## FeCo2Ir [P4/mmm]
r²SCAN results
average volume per atom: 12.3 Å³/atom